crystal  space group  case  method  remark  computed band gap [eV]  measured
GaGe  P4/nmm  -  HSE  -  0.00  -
Ga$_4$AlP$_4$As  Imm2  +1.6% biaxial strain in the (010) plane  optB86b-vdW  -  1.23  -
CaTiIr$_2$Ge  I-4m2  -  GGA-PBEsol  -  0.00  -
CaBiAsO$_6$  P312  -  DD-r2SCANH  -  4.31  -
TaW$_2$Ti  C2/m  -  HSE  -  0.00  -
ZrSn2S2Se4  C2/m  -  HSE  -  0.90  -
CoPdNi$_2$  P4/mmm  -  HSE  doubtful: it relaxed to a cell whose proportions differ from the given one's by over 8%  0.00  -
ScZr$_3$  Pmm2  -  LDA (VWN)  -  0.00  -
Ti$_4$WMo$_3$C$_4$  R3m  -  HSE  -  0.00  -
monoclinic GeNbSi2C3Sn  Cm  on the lattice of GePbSi2C3Sn  PBEsol+DMFT  -  0.00  -
CsRb$_3$H$_4$Po$_4$  Imm2  -  HSE  doubtful  0.49  -
CdH$_4$O$_2$Br$_2$  C2/m  on the lattice of MgH4O2Br2  GW (G₀W₀@r2SCAN)  -  5.94  -
SiC  P-6m2  -2% uniaxial strain along [0001]  GW (G₀W₀@r2SCAN)  -  2.52  unstrained SiC (phase not stated): band gap 3.2 eV
BaPdSb  P-6m2  on the lattice of BaPdAs  HSE  -  0.00  -
tetragonal TiAg2BeSe4  I-4  -  HISS+SOC  -  2.38  -
YZnPO  R-3m  -  PBEsol+U  -  1.30  -